Simulation summary

At the PET-OMAD-S+D3(BJ) (machine-learned potential) level, SnPtS2Se2 (space group Pm) (ε_biax = +4.5% in the (001) plane) shows a total energy per atom referenced to zero strain of 34.59 meV per atom and a half-trace of the in-plane stress tensor (compression negative) of 6.226 GPa. At the PET-OMat-S (machine-learned potential) level, a sheet of YCl (+1.2% biaxial strain in its plane) shows a total energy per atom referenced to zero strain of 2.033 meV per atom and an average in-plane stress (tensile positive) of 0.880 N/m. At the PBE+D3(BJ) level, vanadium oxytrifluoride (VOF3) (space group Pnc2) (ε_biax = +0.75% in the (100) plane) shows a total energy per atom referenced to zero strain of -0.309 meV per atom and a half-trace of the in-plane stress tensor (compression negative) of 0.170 GPa. At the GFN1-xTB (tight binding) level, 3R-molybdenum diselenide (space group R3m) (ε_biax = -0.5% in the (0001) plane) (remark: doubtful: it relaxed to a cell whose proportions differ from the given one's by over 8%) shows a total energy per atom referenced to zero strain of 0.473 meV per atom and a half-trace of the in-plane stress tensor (compression negative) of -0.773 GPa. At the r2SCAN+D3(BJ) level, SnPt2S3Se3 (space group P3m1) (-0.75% uniaxial strain parallel to [11-20]) shows a total energy per atom referenced to zero strain of 0.545 meV per atom and a σ_uniaxial (tensile > 0) of -1.083 GPa. At the DFT-LDA level, wurtzite ZnSe (space group P63mc) (+1.6% uniaxial strain along [0001]) shows a total energy per atom referenced to zero strain of 1.765 meV per atom and a σ_uniaxial (tensile > 0) of 1.584 GPa. According to PBE+D3(BJ), Al4Se3S (space group P3m1) (-0.8% biaxial strain in the (0001) plane) has a total energy per atom referenced to zero strain of 1.196 meV per atom and a half-trace of the in-plane stress tensor (compression negative) of -0.979 GPa. According to PET-MAD-S 1.6 (machine-learned potential), B2 CoGa (space group Pm-3m) (-3% biaxial strain in the (001) plane) has a total energy per atom referenced to zero strain of 12.24 meV per atom and a half-trace of the in-plane stress tensor (compression negative) of -4.562 GPa.